DFT results

r2SCAN run on orthorhombic Y2Ge3 [Immm, No. 71], (011)-oriented surface finished: work function φ = 3.78 eV
r²SCAN+rVV10 run on tetragonal LaSnO [P4/nmm, No. 129] finished: magnetic moment per atom = 0.00 μ_B/atom
the bands' velocities (r²SCAN, with PBEsol's spin-orbit correction) run on tetragonal Hf2PdSb3 [P-4m2, No. 115] finished: intraband plasma energy at the r2SCAN level = 3.83 eV
r2SCAN run on tetragonal Sc4Ga2O [I4/mmm, No. 139] finished: shear modulus of elasticity = 60 GPa, tensile modulus = 149 GPa
r2SCAN run on triclinic CdIn3AsTe4 [P1, No. 1] (remark: without LO-TO splitting) finished: highest Γ-point phonon frequency = 214 cm⁻¹
r²SCAN+rVV10 run on monoclinic Ba2W3O10 [C2/m, No. 12], (10-1)-oriented surface finished: surface energy per unit area = 1.03 J/m²
r²SCAN+rVV10 run on rhombohedral ZnPdF6 [R-3, No. 148] finished: largest eigenvalue of κ_lat (r2SCAN, phonon BTE, T = 300 K) = 9.37 W/m-K
r²SCAN+U, Reuss's bound at 300 K run on monoclinic CaV2(AsO4)2F2 [C2, No. 5] finished: B_Reuss at 300 K at the r2SCAN+U level = 79.0 GPa
r2SCAN run on perovskite strontium stannate [Pnma, No. 62] finished: largest eigenvalue of κ_lat (r2SCAN, phonon BTE, T = 300 K) = 4.97 W/m-K
HSE06 run on orthorhombic Cs2CeO3 [Cmc21, No. 36] finished: calculated energy gap = 4.00 eV
HSE06 run on rhombohedral YZnPO [R-3m, No. 166] finished: calculated E_g^dir = 2.07 eV, calculated energy gap including spin-orbit interaction = 1.99 eV, mass density = 5.07 g/cm³, energy relative to the most stable decomposition products = -26 meV atom⁻¹
r²SCAN+rVV10 run on monoclinic Y2SnTe4 [C2/m, No. 12] finished: V/N = 35.1 Å³ per atom
G₀W₀@r²SCAN, with spin-orbit coupling where it matters, at 300 K run on tetragonal double perovskite Sr2CdWO6 [I4/m], start: r²SCAN, carriers: electrons finished: G0W0 electron density-of-states effective mass = 3.08 mₑ
r2SCAN run on orthorhombic Bi2O2(BO3) [Cmc21, No. 36] finished: ratio of the second-largest to the largest principal plasma energy = 0.67, solar absorptance α_s (flat surface) = 77 %, visible light transmission (VLT) at 10 nm film thickness = 82 %, plasmonic FOM (−Re ε/Im ε) at 633 nm = 0.00, reflectance at 633 nm = 11 %, polarization contrast in reflectance at 633 nm = 6 points
r²SCAN+rVV10 run on hexagonal Sc5Te3 [P63/mcm, No. 193] finished: formation energy per atom = -0.94 eV atom⁻¹
DD-RSH-CAM run on Li4TiS4 [I-42m] finished: calculated DD-RSH-CAM E_g(min. direct) − E_g(fundamental) = 0.45 eV
AMSET without the carriers' screening of phonons (r²SCAN's bands fitted to HSE06's, with spin-orbit coupling) run on triclinic Sr4TiN4 [P-1, No. 2] finished: fraction of hole scattering due to polar phonons in the pure crystal at 600 K = 97 %, AMSET p-type PF_best/PF_worst at 600 K and the optimal doping for the best axis = 2.6, AMSET best-axis power factor S²σ at optimal hole doping at 600 K = 3.0 μW/(cm K²), σ (p = 10¹⁹ cm⁻³, 600 K, AMSET) = 3 S/cm, μ_p from AMSET at 600 K and 10¹⁹ holes/cm³ = 2 cm2/V·s
r²SCAN+rVV10 run on cubic ZrZn [Pm-3m, No. 221], (111)-oriented surface finished: work function φ = 3.99 eV
r²SCAN+rVV10 run on orthorhombic Nb4SiTe4 [Pbam, No. 55] finished: compression modulus = 30 GPa
r²SCAN with independent particles and HSE06's gap, at long wavelengths run on monoclinic Ba3Si2As4 [C2/c, No. 15] finished: independent-particle birefringence Δn in the long-wavelength limit = 0.199, independent-particle refractive index in the long-wavelength limit = 2.95
derived from Eliashberg theory (on r²SCAN's linear response, with PBEsol's spin-orbit correction) run on MgCu2-type ZrW2 finished: clean-limit depairing current density = 0.00 MA/cm²
HSE06 run on monoclinic Cu3PSe3S [Cm, No. 8] finished: calculated energy gap = 1.13 eV
r2SCAN run on tetragonal ZrRu2Au [P4/mmm, No. 123] finished: magnetic moment per atom = 0.00 μ_B/atom
r2SCAN run on monoclinic CdZn2O3 [Cc, No. 9], (010)-oriented surface finished: ionization energy = 5.69 eV